When the point defect Pd_{Si} in 4H-SiC (4H polytype, charge 0, spin 1, on the hexagonal site of Si, about Cs symmetry, nucleus: Si with 4 C at 1.85 to 1.90 Å, 3.11 Å from the atom with the most spin, mean of 2 alike) is calculated with DD-PBE0 on HSE06 geometries (remark: the ground state is unsure; the isotropic part lacks core polarization), the isotropic ²⁹Si hyperfine coupling a is 7.31 MHz and the axial ²⁹Si hyperfine coupling b (A∥ = a + 2b) is -0.17 MHz. When Al on Si's site next to Au on Si's site in diamond cubic Si (space group Fd-3m) (charge 0, spin 1, about C3v symmetry, nucleus: Si with 4 Si at 2.36 to 2.37 Å, 5.78 Å from the atom with the most spin, mean of 3 alike) is calculated with DD-PBE0 on HSE06 geometries (remark: the ground state is unsure; the isotropic part lacks core polarization), the isotropic ²⁹Si hyperfine coupling a is -4.93 MHz and the axial ²⁹Si hyperfine coupling b (A∥ = a + 2b) is -1.46 MHz. When P on Si's site next to Ti on Si's site in beta-Si3N4 (space group P63/m) (charge -2, spin 1/2, about C1 symmetry, nucleus: Si with 4 N at 1.69 to 1.76 Å, 3.02 Å from the atom with the most spin) is calculated with PBEsol on HSE06 geometries (remark: the isotropic part lacks core polarization), the isotropic ²⁹Si hyperfine coupling a is -22.2 MHz and the axial ²⁹Si hyperfine coupling b (A∥ = a + 2b) is -1.69 MHz. When the Si_{In}–V_{In} complex in zinc-blende InP (space group #216) (charge -1, spin 1/2, about C1 symmetry, nucleus: Si with 4 P at 2.24 to 2.33 Å, part of the defect, 4.98 Å from the atom with the most spin) is calculated with r²SCAN on HSE06 geometries (remark: the isotropic part lacks core polarization), the isotropic ²⁹Si hyperfine coupling a is 0.83 MHz and the axial ²⁹Si hyperfine coupling b (A∥ = a + 2b) is -0.11 MHz. When Si on Al's site next to a vacancy of Al in α-Al2O3 (space group R-3c) (charge -1, spin 1/2, about C1 symmetry, nucleus: Si with 6 O at 1.75 to 1.88 Å, part of the defect, 7.92 Å from the atom with the most spin) is calculated with HSE06 hybrid DFT (remark: the isotropic part lacks core polarization), the isotropic ²⁹Si hyperfine coupling a is 0.20 MHz and the axial ²⁹Si hyperfine coupling b (A∥ = a + 2b) is -0.10 MHz. When the C_{O}–Naᵢ complex in alpha-quartz SiO₂ (charge 0, spin 1/2, about C1 symmetry, nucleus: Si with 3 O at 1.61 to 1.64 Å and 1 C at 1.82 Å, 1.82 Å from the atom with the most spin) is calculated with r²SCAN on HSE06 geometries (remark: the isotropic part lacks core polarization), the isotropic ²⁹Si hyperfine coupling a is 45.2 MHz and the axial ²⁹Si hyperfine coupling b (A∥ = a + 2b) is -1.54 MHz. When the Be_{C}–Si_{C} complex in diamond (C) (charge -1, spin 1/2, about C3v symmetry, nucleus: Si with 3 C at 1.75 Å and 1 Be at 1.86 Å, part of the defect and with the most spin) is calculated with HSE06 hybrid DFT (remark: the isotropic part lacks core polarization), the isotropic ²⁹Si hyperfine coupling a is -595 MHz and the axial ²⁹Si hyperfine coupling b (A∥ = a + 2b) is -61.2 MHz. When the Ge_{Al}–Si_{Al} complex in wurtzite AlN (space group #186) (charge -1, spin 1/2, about Cs symmetry, nucleus: Si with 4 N at 1.68 to 1.81 Å, part of the defect, 3.47 Å from the atom with the most spin) is calculated with HSE06 hybrid DFT (remark: this charge is never the stable one; the isotropic part lacks core polarization), the isotropic ²⁹Si hyperfine coupling a is 0.78 MHz and the axial ²⁹Si hyperfine coupling b (A∥ = a + 2b) is -1.16 MHz. We ran PBEsol on HSE06 geometries on the point defect Mnᵢ in zinc-blende SiGe (space group #216) (an ordered alloy, charge 0, spin 3/2, about C3v symmetry, nucleus: Si with 4 Ge at 2.40 Å, 4.59 Å from the atom with the most spin, mean of 6 alike) (remark: the ground state is unsure; the isotropic part lacks core polarization) and found that its isotropic ²⁹Si hyperfine coupling a is 0.29 MHz and its axial ²⁹Si hyperfine coupling b (A∥ = a + 2b) is -0.30 MHz. When Si on Hf's site next to Ta on Hf's site in HfZrO4 (space group Pc) (polar orthorhombic phase, Hf and Zr in alternate (001) planes, charge 0, spin 1/2, about C1 symmetry, nucleus: Si with 4 O at 1.64 to 1.69 Å, part of the defect, 4.16 Å from the atom with the most spin) is calculated with r²SCAN on HSE06 geometries (remark: this charge is never the stable one; the isotropic part lacks core polarization), the isotropic ²⁹Si hyperfine coupling a is -0.05 MHz and the axial ²⁹Si hyperfine coupling b (A∥ = a + 2b) is -0.18 MHz. When the P_{Si}–Hᵢ complex in tetragonal ZrSiO₄ (space group #141) (charge -1, spin 1/2, about C1 symmetry, nucleus: Si with 4 O at 1.62 to 1.63 Å, 3.01 Å from the atom with the most spin) is calculated with HSE06 hybrid DFT (remark: this charge is never the stable one; the isotropic part lacks core polarization), the isotropic ²⁹Si hyperfine coupling a is -0.69 MHz and the axial ²⁹Si hyperfine coupling b (A∥ = a + 2b) is -0.41 MHz. We ran r²SCAN on HSE06 geometries on Si on Hf's site next to interstitial Li in monoclinic HfO2 (space group P21/c) (charge 0, spin 1/2, about C1 symmetry, nucleus: Si with 3 O at 1.64 to 1.67 Å and 1 Li at 2.36 Å, part of the defect and with the most spin) (remark: this charge is never the stable one; the isotropic part lacks core polarization) and found that its isotropic ²⁹Si hyperfine coupling a is -1319 MHz and its axial ²⁹Si hyperfine coupling b (A∥ = a + 2b) is -61.9 MHz.